magnesium boron nitride (P4/mmm), applied [110]–[001] shear of +2.4%
functional: PET-OMAD-S (machine-learned potential)
mean lattice thermal conductivity at 300 K: 14.50 W/(m K)
lattice thermal conductivity across the c axis at 300 K: 16.25 W/(m K)
lattice thermal conductivity along the c axis at 300 K: 11.00 W/(m K)
mean lattice thermal conductivity at 300 K with a single isotope of each element: 15.07 W/(m K)

Sn6GeSi3 (R3m)
functional: HSE
energy of formation: 0.16 eV/atom

MgCd2HgSe4 (I-42m)
functional: LDA
energy of formation: -0.61 eV/atom

Be2Cd2ZnTe5 (R3m)
functional: GGA-PBEsol
volume: 27.9 Å³/atom

Ti4W5 (P-3m1)
functional: GGA-PBEsol
volume: 15.6 Å³/atom

Cd6Se2TeS3 (P1)
functional: Stillinger-Weber (force field)
remark: without LO-TO splitting
top optical phonon: 361 cm-1

SrCaLa4In2N2 (I4/mmm), +2.4% uniaxial deformation along [110]
functional: r²SCAN
lattice constant a: 7.324 Å
lattice constant c: 10.16 Å
density: 5.737 g/cm³
mean distance to the nearest neighbour: 2.757 Å
shortest distance from Ca to its first shell of neighbours: 2.467 Å
longest distance from Ca to its first shell of neighbours: 2.467 Å

Ti5Nb (P6/mmm)
functional: HSE
energy of formation: 0.05 eV/atom

AuAl (Pm-3m)
functional: EAM (force field)
remark: without LO-TO splitting
top optical phonon: 191 cm-1

Ta2NbRu (P4/mmm), -0.75% (100) biaxial strain
functional: SCAN
density of states within about 0.2 eV of the Fermi level: 0.473 states/eV per atom
mean Fermi velocity: 5.933 10⁵ m/s
energy relative to the unstrained cell: 2.171 meV/atom
mean in-plane stress, positive in tension: -2.608 GPa

trigonal selenium, (0001) biaxial strain, ε∥ = +4.5%, ε⊥ = 0
functional: rev-vdW-DF2
energy relative to the unstrained cell: 10.43 meV/atom
mean in-plane stress, positive in tension: 1.345 GPa

YAuOS (Cmme)
functional: LDA
remark: doubtful: the gap is so narrow that the bands may be inverted
mean electron mass: 1.25 m_e

Li2BaSiS4 (I-42m)
functional: GGA-PBEsol
hole mass (harmonic mean over directions): 0.865 m_e
shear modulus (Hill average): 23.19 GPa
Young's modulus (Hill average): 59.36 GPa
elastic constant C11: 80.40 GPa
elastic constant C12: 35.25 GPa

Y4TiAl5 (P4/mmm)
functional: PBEsol+SOC
density of states within about 0.2 eV of the Fermi level: 0.507 states/eV per atom
largest spin moment on one atom: 0.594 μB
largest orbital moment on one atom, in size: 0.005 μB

Ba3Lu2O7 (I4/mmm), +1% (110) biaxial strain
functional: MACE-MPA-0 (machine-learned potential)
remark: without LO-TO splitting
top optical phonon: 510 cm-1

MgAgSeSO6 (Cm)
functional: rMS-RPBEl
density of states within about 0.4 eV of the Fermi level: 0.236 states/eV per atom

AgMgCuS2 (Pccm), at 1.5 GPa
functional: r²SCAN
volume: 19.3 Å³/atom

NbC (Cmcm), on the lattice of NbB
functional: LDA
density of states within about 0.2 eV of the Fermi level: 0.560 states/eV per atom
mean Fermi velocity: 5.619 10⁵ m/s

Ga2Al2As3Sb (Cmm2), +3% uniaxial deformation along [010]
functional: MACE-MPA-0 (machine-learned potential)
volume: 25.3 Å³/atom

ScIn2AlN4 (P2/m)
functional: WC
remark: doubtful: it includes the strain energy of another functional's geometry
energy of formation: -0.68 eV/atom

strontium scandate (Ama2)
functional: GGA-PBEsol
hole mass (harmonic mean over directions): 4.996 m_e

Zn7Se2S4Te (Cm)
functional: HSE
density: 4.696 g/cm³
mean distance to the nearest neighbour: 2.392 Å
lattice constant a: 28.32 Å
lattice constant b: 3.968 Å
lattice constant c: 5.593 Å
β of the conventional cell: 101.4 °

AgCuAl2S2Te2 (C2)
functional: optPBE-vdW
energy of formation: -0.60 eV/atom

Ag2CdSiS4 (I-42m)
functional: optPBE-vdW
hole mass (harmonic mean over directions): 0.973 m_e

Pt2CuZn (Fm-3m)
functional: r²SCAN
density of states within about 0.2 eV of the Fermi level: 0.159 states/eV per atom
mean Fermi velocity: 10.75 10⁵ m/s
Drude plasma energy (mean over directions): 5.917 eV
resistivity times mean free path, ρλ (mean over directions): 14.99 10⁻¹⁶ Ω m²

Pd5Sn (R32)
functional: GGA-PBEsol
phonon-limited resistivity at 300 K: 9.0 μΩ cm

Cu5Ge (C2/m)
functional: r²SCAN
density of states within about 0.2 eV of the Fermi level: 0.293 states/eV per atom

MoPt (Pmma)
functional: GGA-PBEsol
remark: doubtful: the average over energy may be far from the value at the Fermi level itself, and can even change the other way
density of states within about 0.2 eV of the Fermi level: 0.721 states/eV per atom

TiIrRuCu (Pmmm)
functional: GGA-PBEsol
remark: without LO-TO splitting
top optical phonon: 250 cm-1

ZrTi2O6 (Cm), at 10 GPa
functional: LDA+U
remark: doubtful
volume: 10.8 Å³/atom

HgZnSTe (I2_12_12_1), +1.5% uniaxial deformation along [001]
functional: GGA-PBEsol
lowest optical phonon at the zone centre (negative if imaginary): 33.62 cm⁻¹
mean lattice thermal conductivity at 300 K: 1.725 W/(m K)
mean lattice thermal conductivity at 300 K with a single isotope of each element: 1.740 W/(m K)

Ga5N2PAs2 (Cm)
functional: r2SCAN+SOC
mean electron mass: 0.07 m_e